DFT results

Compound & Symmetry & System & Theory & Remark & Result \\
\hline
MoSSe & P-6m2 & +0.8% biaxial strain in the (0001) plane & PET-MAD-S 1.6+D3(BJ) (machine-learned potential) & - & strain energy 1.681 meV atom⁻¹; mean in-plane stress (negative in compression) 1.710 GPa \\
WMo2S4Se2 & Cm & +1.5% uniaxial strain along [010], other dimensions held & PET-OMat-S+D3(BJ) (machine-learned potential) & - & strain energy 2.520 meV atom⁻¹; σ (uniaxial, tension positive) 2.880 GPa \\
AlB$_2$N$_2$P & Cm & +0.5% biaxial strain in the (001) plane & r2SCAN+D3(BJ) & - & strain energy 0.384 meV atom⁻¹; mean in-plane stress (negative in compression) 1.127 GPa \\
Sn$_8$AuNi & C222 & +3% biaxial strain in the (001) plane & r²SCAN & doubtful & strain energy 15.18 meV atom⁻¹ \\
BaSrTi2O6 & Fm-3m & +2% biaxial strain in the (111) plane & PBE & - & strain energy 10.48 meV atom⁻¹; mean in-plane stress (negative in compression) 6.678 GPa \\
SiSn & Imm2 & +1% uniaxial strain along [100] & GFN1-xTB (tight binding) & - & strain energy 0.626 meV atom⁻¹; σ (uniaxial, tension positive) 0.736 GPa \\
Ni2AgCu3 & Pm & +1.2% biaxial strain in the (001) plane & PET-OMat-S (machine-learned potential) & - & strain energy 3.002 meV atom⁻¹; mean in-plane stress (negative in compression) 3.147 GPa \\
Al$_4$CdO$_7$ & C2/c & +2.4% uniaxial strain along [100] & PBEsol & - & strain energy 2.258 meV atom⁻¹; σ (uniaxial, tension positive) 2.519 GPa \\
HfTi$_2$CN$_2$ & I4mm & +2.4% biaxial strain in the (001) plane & PET-MAD-S 1.6 (machine-learned potential) & - & strain energy 21.52 meV atom⁻¹; mean in-plane stress (negative in compression) 12.77 GPa \\
B2 FeCo & Pm$\bar{3}$m & -3% biaxial strain in the (001) plane & MACE-MPA-0 (machine-learned potential) & - & strain energy 18.43 meV atom⁻¹; mean in-plane stress (negative in compression) -7.862 GPa \\
Al$_4$As$_3$Sb & R3m & +3.6% biaxial strain in the (10-10) plane, other dimensions held & PET-OMAD-S+D3(BJ) (machine-learned potential) & - & strain energy 28.02 meV atom⁻¹; mean in-plane stress (negative in compression) 4.917 GPa \\
NiMgO$_2$ & C2/m & +1.5% biaxial strain in the (001) plane & rigid-ion Morse (force field) & - & strain energy 4.425 meV atom⁻¹; mean in-plane stress (negative in compression) 4.846 GPa \\
Zn$_2$MgO$_3$ & I$\bar{4}$m2 & +1% biaxial strain in the (100) plane, other dimensions held & PBE & - & strain energy 2.174 meV atom⁻¹; mean in-plane stress (negative in compression) 2.724 GPa \\
PbTaS$_2$ & P6$_3$/mmc & -2.4% biaxial strain in the (0001) plane & PBE & doubtful & strain energy 15.68 meV atom⁻¹ \\
SnRb$_4$O$_4$ & P$\bar{1}$ & +3% uniaxial strain along [100], other dimensions held & MACE-MPA-0 (machine-learned potential) & - & strain energy 2.687 meV atom⁻¹; σ (uniaxial, tension positive) 1.143 GPa \\
Ga$_4$P$_2$AsSb & Cm & +1.5% shear strain between [100] and [010] & PET-MAD-S 1.6 (machine-learned potential) & - & strain energy 0.566 meV atom⁻¹; shearing stress 0.509 GPa \\
WMoN2 & P-3m1 & +1.6% biaxial strain in the (10-10) plane & MACE-MPA-0 (machine-learned potential) & - & strain energy 12.86 meV atom⁻¹; mean in-plane stress (negative in compression) 12.63 GPa \\
Si2N2O & Cmc21 & +1.5% biaxial strain in the (010) plane & PET-OMat-S+D3(BJ) (machine-learned potential) & - & strain energy 5.126 meV atom⁻¹; mean in-plane stress (negative in compression) 4.705 GPa \\
Ni$_2$CoSi$_6$ & P$\bar{3}$m1 & +0.5% biaxial strain in the (0001) plane & GFN1-xTB (tight binding) & - & strain energy 0.509 meV atom⁻¹; mean in-plane stress (negative in compression) 0.939 GPa \\
cobaltous chloride & - & two-dimensional crystal, +1.2% biaxial strain in its plane & MACE-MPA-0 (machine-learned potential) & - & strain energy 1.751 meV atom⁻¹; avg. in-plane σ$_{2D}$ (tension > 0) 0.633 N/m \\
iron distannide & Fmmm & +1% uniaxial strain along [001] & SevenNet-0 (machine-learned potential) & - & strain energy 0.489 meV atom⁻¹; σ (uniaxial, tension positive) 0.864 GPa \\
NbFeSb & F-43m & +1.5% uniaxial strain along [001] & PET-OMat-S (machine-learned potential) & - & strain energy 3.290 meV atom⁻¹; σ (uniaxial, tension positive) 3.885 GPa \\
GaIn$_5$N$_6$ & P3m1 & -2% uniaxial strain along [11-20] & r²SCAN & - & strain energy 3.329 meV atom⁻¹; σ (uniaxial, tension positive) -3.475 GPa \\
alpha-quartz SiO2 & P3221 & -0.8% biaxial strain in the (0001) plane & LDA & - & strain energy 0.576 meV atom⁻¹; mean in-plane stress (negative in compression) -0.713 GPa \\